Ru (ruthenium) [P63/mmc], freestanding 0.7-nm-thick (10-10)-oriented thin film, 6 atomic planes, Ru termination top and bottom with bulk-truncated d12 = 0.78 Å, ordered O adsorption on the top side, coverage 8.7 atoms/nm² by PBEsol on rescaled r²SCAN geometries (remark: not checked against measurements) → surface binding energy per adsorbed O atom with respect to ½ O2 (negative if favourable, not ZPE-corrected) -2.66 eV